DFT results

O6WY2 [No. 19] | HSE06, of the electrons alone, at long wavelengths | optical birefringence: 0.028 | refractive index: 2.010
AlGaO6Tb2 [No. 14] | HSE06, of the electrons alone, at long wavelengths | optical birefringence: 0.030 | refractive index: 1.972